Calculated properties

r2SCAN predicts that La2H4Se (space group R-3m) has an elastic tensor component C11 of 153 GPa, an elastic tensor component C12 of 42.2 GPa, an elastic tensor component C13 of 30.1 GPa, an elastic tensor component C33 of 136 GPa, an elastic tensor component C44 of 33.2 GPa and an elastic tensor component C14 of 2.4 GPa.
r²SCAN+U predicts that YFeGe2O7 (space group C2/m) has an elastic tensor component C44 of 19.5 GPa, an elastic tensor component C55 of 58.4 GPa, an elastic tensor component C66 of 51.7 GPa, an elastic tensor component C15 of -21.9 GPa, an elastic tensor component C25 of -26.6 GPa and an elastic tensor component C35 of -10.7 GPa.
r2SCAN gives Pd5Se4 (space group P21/c) an elastic tensor component C44 of 34.7 GPa, an elastic tensor component C55 of 23.1 GPa, an elastic tensor component C66 of 60.3 GPa, an elastic tensor component C15 of 4.1 GPa, an elastic tensor component C25 of 2.9 GPa and an elastic tensor component C35 of 0.5 GPa.
r2SCAN predicts that HfCuZn11 (space group C2/m) has an elastic tensor component C44 of 89.8 GPa, an elastic tensor component C55 of 72.3 GPa, an elastic tensor component C66 of 69.8 GPa, an elastic tensor component C15 of 1.5 GPa, an elastic tensor component C25 of 0.3 GPa and an elastic tensor component C35 of -3.3 GPa.
r2SCAN gives Hf4Ni3Pt (space group Pmm2) an elastic tensor component C11 of 216 GPa, an elastic tensor component C12 of 146 GPa, an elastic tensor component C13 of 120 GPa, an elastic tensor component C22 of 241 GPa, an elastic tensor component C23 of 143 GPa and an elastic tensor component C33 of 255 GPa.
r2SCAN gives copper(II) pyroarsenate (space group C2/c) an elastic tensor component C44 of 63.7 GPa, an elastic tensor component C55 of 47.7 GPa, an elastic tensor component C66 of 23.9 GPa, an elastic tensor component C15 of 7.3 GPa, an elastic tensor component C25 of 18.5 GPa and an elastic tensor component C35 of 44.3 GPa.
r2SCAN gives Ca2LaTaO6 (space group R-3) an elastic tensor component C15 of -13.6 GPa.
r2SCAN gives WFe4Al5 (space group P4/mmm) an elastic tensor component C11 of 377 GPa, an elastic tensor component C12 of 7.1 GPa, an elastic tensor component C13 of 94.9 GPa, an elastic tensor component C33 of 221 GPa, an elastic tensor component C44 of 99.9 GPa and an elastic tensor component C66 of 16.4 GPa.
r2SCAN predicts that CrW3O12 (space group P1) has an elastic tensor component C44 of 55.3 GPa, an elastic tensor component C55 of 57.0 GPa, an elastic tensor component C66 of 21.2 GPa, an elastic tensor component C14 of 21.4 GPa, an elastic tensor component C15 of -0.1 GPa and an elastic tensor component C16 of -1.2 GPa.
r2SCAN predicts that NaSi2O4(OH)·H2O (space group Fdd2) has an elastic tensor component C11 of 61.6 GPa, an elastic tensor component C12 of 51.6 GPa, an elastic tensor component C13 of 19.2 GPa, an elastic tensor component C22 of 117 GPa, an elastic tensor component C23 of 30.2 GPa and an elastic tensor component C33 of 80.1 GPa.
r2SCAN gives CuZnF4 (space group C2/c) an elastic tensor component C46 of -5.3 GPa.
r2SCAN predicts that YBiO2S (space group P3m1) has an elastic tensor component C11 of 174 GPa, an elastic tensor component C12 of 82.6 GPa, an elastic tensor component C13 of 81.3 GPa, an elastic tensor component C33 of 190 GPa, an elastic tensor component C44 of 66.8 GPa and an elastic tensor component C14 of -1.6 GPa.
r2SCAN gives Gd2WO6 (space group P2/c) an elastic tensor component C44 of 80.1 GPa, an elastic tensor component C55 of 80.5 GPa, an elastic tensor component C66 of 58.9 GPa, an elastic tensor component C15 of -6.3 GPa, an elastic tensor component C25 of -10.5 GPa and an elastic tensor component C35 of -23.6 GPa.
r2SCAN predicts that Lu3TaO7 (space group P-1) has an elastic tensor component C24 of 4.0 GPa, an elastic tensor component C25 of 2.5 GPa, an elastic tensor component C26 of 25.2 GPa, an elastic tensor component C34 of 26.0 GPa, an elastic tensor component C35 of -23.7 GPa and an elastic tensor component C36 of 14.7 GPa.
r2SCAN gives NaInMo2O8 (space group P-1) an elastic tensor component C44 of 9.9 GPa, an elastic tensor component C55 of 9.7 GPa, an elastic tensor component C66 of 13.4 GPa, an elastic tensor component C14 of -2.4 GPa, an elastic tensor component C15 of -4.3 GPa and an elastic tensor component C16 of -1.6 GPa.
r²SCAN+rVV10 predicts that TiNbTe4 (space group P2/m) has an elastic tensor component C11 of 93.6 GPa, an elastic tensor component C12 of 22.9 GPa, an elastic tensor component C13 of 15.1 GPa, an elastic tensor component C22 of 97.6 GPa, an elastic tensor component C23 of 14.6 GPa and an elastic tensor component C33 of 35.7 GPa.
r²SCAN+rVV10 predicts that C2H4N12 (space group P21/c) has an elastic tensor component C11 of 25.8 GPa, an elastic tensor component C12 of 15.6 GPa, an elastic tensor component C13 of 13.5 GPa, an elastic tensor component C22 of 23.4 GPa, an elastic tensor component C23 of 6.3 GPa and an elastic tensor component C33 of 24.2 GPa.
r2SCAN gives Pd5Ge (space group Cmmm) an elastic tensor component C44 of 71.3 GPa, an elastic tensor component C55 of 34.0 GPa and an elastic tensor component C66 of 80.7 GPa.
r2SCAN predicts that Sm2RuGe2 (space group C2/m) has an elastic tensor component C46 of -2.5 GPa.
r²SCAN+U predicts that Co(BF4)F (space group C2/c) has an elastic tensor component C11 of 36.8 GPa, an elastic tensor component C12 of 22.3 GPa, an elastic tensor component C13 of 18.9 GPa, an elastic tensor component C22 of 35.7 GPa, an elastic tensor component C23 of 6.3 GPa and an elastic tensor component C33 of 56.4 GPa.
r2SCAN predicts that HfCoP (space group Pnma) has an elastic tensor component C44 of 145 GPa, an elastic tensor component C55 of 138 GPa and an elastic tensor component C66 of 156 GPa.
r2SCAN predicts that Ba5Ho8Zn4O21 (space group I4/m) has an elastic tensor component C11 of 240 GPa, an elastic tensor component C12 of 82.3 GPa, an elastic tensor component C13 of 71.2 GPa, an elastic tensor component C33 of 298 GPa, an elastic tensor component C44 of 44.8 GPa and an elastic tensor component C66 of 64.3 GPa.
r2SCAN predicts that YPd6O8 (space group Fm-3m) has an elastic tensor component C11 of 192 GPa, an elastic tensor component C12 of 139 GPa and an elastic tensor component C44 of 39.4 GPa.
r2SCAN gives Zr5Sb3 (space group Pnma) an elastic tensor component C11 of 182 GPa, an elastic tensor component C12 of 90.1 GPa, an elastic tensor component C13 of 66.9 GPa, an elastic tensor component C22 of 172 GPa, an elastic tensor component C23 of 94.2 GPa and an elastic tensor component C33 of 170 GPa.